SnGe₂S₃Se₃ in No. 157 | PBE+D3(BJ) | cell volume per atom: 22.0 Å³ per atom
ScBN2 in P3m1 | DFT (PBEsol) | cell volume per atom: 10.0 Å³ per atom